Calculated properties

In1 O3 Si1 in P-31m, #162, (11-20) surface, t_film = 7.1 Å by HISS → CBM depth below vacuum 4.03 eV
Ta4 W1 in I4/m, #87, (100) surface, t_film = 7.3 Å by r2SCAN → average nearest-neighbor distance 2.715 Å, film thickness measured between the outermost atomic centers 6.171 Å, shortest nearest-neighbor distance 2.674 Å
Co1 Ni1 Zn1 Zr1 in F-43m, #216, (110) surface, t_film = 4.2 Å by HSE06 (remark: doubtful: it includes the strain energy of another functional's geometry) → surface energy per unit area 1.74 J/m2
Au2 Mg1 Sr1 Zn2 in P-3m1, #164, (11-20) surface, t_film = 4.5 Å by PET-OMAD-S (machine-learned potential) → surface energy per unit area 0.89 J/m2
Bi3 Ga1 O6 in P2_1/c, #14, (001) surface, t_film = 12.2 Å by HISS+SOC → computed lowest direct bandgap 3.287 eV
C1 Sn1 Ti3 in Cmcm, #63, point defect Vac_Sn^0, 30 atoms/cell by r²SCAN+SOC → N(E) within ~0.4 eV of EF 0.708 states/eV per atom
H1 N1 Sr1 in Cmcm, #63 by HSE06 → volume 15.0 Å3/atom
Ba1 Cu2 O2 in I4_1/amd, #141, point defect Sr_Ba, substitution level 1/6 by PBEsol (remark: doubtful: it relaxed to a cell whose proportions differ from the given one's by over 8%) → ΔE_sub -0.10 eV
alpha-AgVO3 in C2/c, (001) surface, 10.6 Å film by rMS-RPBEl → computed energy gap 2.11 eV
monoclinic EuI2, point defect Cl_I (4-fold site), substitution level 1/16 by PBEsol → ΔE_sub -0.75 eV
Co2 Ga1 Zr5 in I4/mcm, #140, point defect Li_Ga, substitution level 1/4 by r²SCAN+SOC → N(E) within ~0.4 eV of EF 1.004 states/eV per atom
PtPdTe4 in C2/m by MACE-MPA-0 (machine-learned potential) → shear modulus (VRH average) 24.17 GPa, isotropic Young's modulus in the Voigt–Reuss–Hill (VRH) scheme 62.55 GPa, Poisson's ratio (Voigt–Reuss–Hill average) 0.294, longitudinal wave velocity of the polycrystalline aggregate 3.082 km s⁻¹, transverse sound velocity vt of the polycrystalline aggregate 1.665 km s⁻¹, Debye temperature from elastic constants 187.3 K